DFT results

With DFT-PBEsol, we obtain for tetragonal Ti2TaNi (#123) (remark: doubtful: it relaxed to a cell whose proportions differ from the given one's by over 8%) an elastic Debye temperature of 268.9 K.